r2SCAN+U run on titanium vanadium oxide TiV2O5 (No. 2) finished: calculated band gap = 1.06 eV
r²SCAN run on NaRu2O4 (Pnma) finished: shear modulus = 70 GPa, Young's modulus = 186 GPa
r²SCAN run on MgCuZn3 (P3) finished: energy of formation = -0.09 eV per atom
r²SCAN run on YAG (No. 6) finished: net moment = 0.00 μB per atom